Calculated properties

| formula | space group | case | method | remark | result |
|---|---|---|---|---|---|
| c-In2O3 | - | fluorine in an interstitial position, net spin 1 μB at charge 0 and 0 μB at charge -1 | DD-r²SCAN + one-dimensional multiphonon theory with HSE06 coupling | one vibration describes it poorly; the host also self-traps holes; from an extrapolated curve; near or past the s-wave limit, so it only shows fast capture; such values missed their lab check badly, and real capture can be far faster | direct multiphonon hole capture cross-section at room temperature, charge state -1 2.5e-13 cm² |
| anatase (TiO2) | - | zinc on the titanium site, net spin 1 μB at charge -1 and 0 μB at charge -2 | r²SCAN + one-dimensional multiphonon theory with HSE06 coupling | one charge is never the lowest (negative U); the host also self-traps holes; from an extrapolated curve; such values missed their lab check badly, and real capture can be far faster | direct multiphonon hole capture cross-section at room temperature, charge state -2 1.4e-15 cm² |
| cubic CaF2 | - | hydrogen in an interstitial position, net spin 1 μB at charge 0 and 0 μB at charge -1 | r²SCAN + one-dimensional multiphonon theory with HSE06 coupling | one charge is never the lowest (negative U); such values missed their lab check badly, and real capture can be far faster | σn (direct multiphonon, 300 K, q = 0) 6.9e-17 cm² |
| Si | - | gold substitutional next to vanadium in an interstitial position, net spin 2 μB at charge +2 and 1 μB at charge +1 | DD-r²SCAN + one-dimensional multiphonon theory with HSE06 coupling | may be a broken-symmetry spin state; such values missed their lab check badly, and real capture can be far faster | direct multiphonon hole capture cross-section at room temperature, charge state +1 3.7e-16 cm² |
| GaN (gallium nitride) | - | phosphorus on the nitrogen site next to fluorine in an interstitial position, net spin 1 μB at charge +2 and 0 μB at charge +1, in a metastable form at charge +1 | r²SCAN + one-dimensional multiphonon theory with HSE06 coupling | it has rearranged away from the named sites; one charge is never the lowest (negative U); depends on where the coupling is taken; such values missed their lab check badly, and real capture can be far faster | direct multiphonon hole capture cross-section at room temperature, charge state +1 2.8e-18 cm² |
| beta-Si3N4 | P6_3/m, #176 | aluminum on the silicon site next to silicon on the nitrogen site, on the N site with 3 Si neighbours at a mean 1.74 Å, net spin 0 μB at charge 0 and 1 μB at charge -1, in a metastable form at charge 0 | r²SCAN + one-dimensional multiphonon theory with HSE06 coupling | one charge is never the lowest (negative U); the pair isn't bound at some charges; such values missed their lab check badly, and real capture can be far faster | σn (direct multiphonon, 300 K, q = 0) 2.5e-19 cm² |
| InGaZnO4 (indium gallium zinc oxide) | P2/m, #10 | silicon on the gallium site next to a vacancy on the gallium sublattice, with its cations ordered, net spin 1 μB at charge +1 and 0 μB at charge 0 | HISS + one-dimensional multiphonon theory with HSE06 coupling | one charge is never the lowest (negative U); from an extrapolated curve; such values missed their lab check badly, and real capture can be far faster | direct multiphonon hole capture cross-section at room temperature, charge state 0 4.7e-16 cm² |
| 4H-SiC | - | magnesium on the silicon site next to phosphorus on the carbon site, on the quasi-cubic site of C and the quasi-cubic site of Si, net spin 3 μB at charge +2 and 2 μB at charge +1 | HISS + one-dimensional multiphonon theory with HSE06 coupling | the spin is unsure; such values missed their lab check badly, and real capture can be far faster | direct multiphonon hole capture cross-section at room temperature, charge state +1 1.6e-17 cm² |
| monoclinic HfO2 | P2_1/c, #14 | indium on the hafnium site next to niobium on the hafnium site, net spin 1 μB at charge +1 and 0 μB at charge 0 | HISS + one-dimensional multiphonon theory with HSE06 coupling | the host also self-traps holes; from an extrapolated curve; near or past the s-wave limit, so it only shows fast capture; such values missed their lab check badly, and real capture can be far faster | direct multiphonon hole capture cross-section at room temperature, charge state 0 2.6e-14 cm² |
| β-Ga2O3 | C2/m, #12 | sodium on the gallium site, on the Ga site with 6 O neighbours at a mean 2.00 Å, net spin 2 μB at charge +2 and 1 μB at charge +1 | HSE06 + one-dimensional multiphonon theory | the host also self-traps holes; the repulsion is overstated; such values missed their lab check badly, and real capture can be far faster | direct multiphonon hole capture cross-section at room temperature, charge state +1 6.2e-21 cm²; direct multiphonon hole capture cross-section at 150 K, charge state +1 1.3e-22 cm²; direct multiphonon hole capture cross-section at 450 K, charge state +1 4.1e-20 cm²; Cp (300 K, direct multiphonon capture, defect charge q = +1 before capture) 3.7e-14 cm³/s; thermal activation energy of σp near 300 K, hole capture by the defect in charge state +1 0.13 eV |
| rutile SnO2 | P4_2/mnm, #136 | yttrium on the tin site, net spin 2 μB at charge +1 and 1 μB at charge 0 | DD-r²SCAN + one-dimensional multiphonon theory with HSE06 coupling | from an extrapolated curve; other routes probably dominate; such values missed their lab check badly, and real capture can be far faster | σn (direct multiphonon, 300 K, q = +1) 2.9e-24 cm² |
| ordered Hf0.5Zr0.5O2 | Pc, #7 | aluminum on the hafnium site, net spin 2 μB at charge +1 and 1 μB at charge 0 | r²SCAN + one-dimensional multiphonon theory with HSE06 coupling | the same atoms are lower as another defect; one charge would lose its carrier to a band; the host also self-traps holes; from an extrapolated curve; such values missed their lab check badly, and real capture can be far faster | direct multiphonon hole capture cross-section at room temperature, charge state 0 1.4e-20 cm² |
| monoclinic ZrO2 | P2_1/c, #14 | nitrogen on the oxygen site, on the O site with 3 Zr neighbours at a mean 2.09 Å, net spin 1 μB at charge +2 and 0 μB at charge +1, in a metastable form at charge +1 | HISS + one-dimensional multiphonon theory with HSE06 coupling | it has rearranged away from the named sites; one charge is never the lowest (negative U); the host also self-traps holes; from an extrapolated curve; such values missed their lab check badly, and real capture can be far faster | direct multiphonon hole capture cross-section at room temperature, charge state +1 1.7e-21 cm² |
| zinc-blende Si0.5Ge0.5 | F-43m, #216 | vacancy on the silicon sublattice next to oxygen in an interstitial position, an ordered alloy, net spin 1 μB at charge -1 and 0 μB at charge -2 | HISS + one-dimensional multiphonon theory with HSE06 coupling | the same atoms are lower as another defect; such values missed their lab check badly, and real capture can be far faster | σn (direct multiphonon, 300 K, q = -1) 2.1e-16 cm² |
| wurtzite AlN | P63mc | Mg on Al's site next to a vacancy of Al, net spin 2 μB at charge 0 and 3 μB at charge -1 | DD-r²SCAN + one-dimensional multiphonon theory with HSE06 coupling | the spin is unsure; may be a broken-symmetry spin state; the carrier changes its orbital on the way; other routes probably dominate; such values missed their lab check badly, and real capture can be far faster | direct multiphonon hole capture cross-section at room temperature, charge state -1 1.7e-18 cm² |
| rhombohedral perovskite LaAlO3 | - | vacancy on the lanthanum sublattice, net spin 4 μB at charge +1 and 3 μB at charge 0 | DD-r²SCAN + one-dimensional multiphonon theory with HSE06 coupling | the spin is unsure; a real capture probably passes through an excited state; the carrier changes its orbital on the way; from an extrapolated curve; such values missed their lab check badly, and real capture can be far faster | direct multiphonon hole capture cross-section at room temperature, charge state 0 1.9e-15 cm² |
| cubic Sc2O3 | - | nitrogen on the oxygen site, net spin 1 μB at charge +2 and 0 μB at charge +1 | r²SCAN + one-dimensional multiphonon theory with HSE06 coupling | other routes probably dominate; such values missed their lab check badly, and real capture can be far faster | σn (direct multiphonon, 300 K, q = +2) 2e-22 cm² |
| MgO (magnesium oxide) | - | platinum on the magnesium site, net spin 1 μB at charge -1 and 0 μB at charge -2 | HSE06 + one-dimensional multiphonon theory | the carrier changes its orbital on the way; one vibration describes it poorly; such values missed their lab check badly, and real capture can be far faster | σn (direct multiphonon, 300 K, q = -1) 4.7e-24 cm²; σn (direct multiphonon, 450 K, q = -1) 3.9e-22 cm²; electron capture coefficient Cn at room temperature by direct multiphonon capture, initial charge state -1 9.2e-17 cm³/s; activation energy of the electron capture cross-section near 300 K, charge state -1 0.33 eV |
| wurtzite ZnO | P63mc | Ga on Zn's site next to a vacancy of Zn, net spin 1 μB at charge 0 and 0 μB at charge -1 | HISS + one-dimensional multiphonon theory with HSE06 coupling | such values missed their lab check badly, and real capture can be far faster | σn (direct multiphonon, 300 K, q = 0) 2.2e-19 cm² |
| alpha-Al2O3 | - | aluminum self-interstitial, net spin 1 μB at charge 0 and 0 μB at charge -1, in a metastable form at charge -1 | HSE06 + one-dimensional multiphonon theory | a lower electronic state was found; such values missed their lab check badly, and real capture can be far faster | σn (direct multiphonon, 300 K, q = 0) 7.6e-16 cm²; σn (direct multiphonon, 150 K, q = 0) 3.6e-16 cm²; σn (direct multiphonon, 450 K, q = 0) 1.4e-15 cm²; electron capture coefficient Cn at room temperature by direct multiphonon capture, initial charge state 0 1.4e-08 cm³/s; activation energy of the electron capture cross-section near 300 K, charge state 0 0.04 eV |
| rutile GeO2 | P42/mnm | Tc on Ge's site, net spin 3 μB at charge 0 and 2 μB at charge -1 | DD-r²SCAN + one-dimensional multiphonon theory with HSE06 coupling | depends on where the coupling is taken; such values missed their lab check badly, and real capture can be far faster | σn (direct multiphonon, 300 K, q = 0) 5.8e-17 cm² |